Simulation summary

(11-20)-oriented Al<sub>4</sub>NiYGe<sub>2</sub> surface (space group R-3m), 6.1 Å film
functional: r2SCAN meta-GGA
workfunction: 4.27 eV

L12 Cu<sub>3</sub>Pt, Ga<sub>Pt</sub> defect, 1 in 8
functional: GGA-PBEsol
energy of substitution: -0.30 eV

CsHBr2 (space group I4/mcm)
functional: vdW-DF3-opt2
VRH shear modulus G: 4.67 GPa
modulus of elasticity (Hill average): 12.48 GPa
C<sub>11</sub>: 19.67 GPa
C<sub>12</sub>: 12.13 GPa
C<sub>13</sub>: 9.47 GPa
C<sub>33</sub>: 15.33 GPa

OsBeSi (space group I4mm)
functional: r2SCAN meta-GGA
theoretical smallest direct gap: 1.713 eV